AlGaP2 [P3m1], (11-20)-oriented surface, film 9.7 angstroms in thickness by HSE06@PBE -> electron affinity 3.73 eV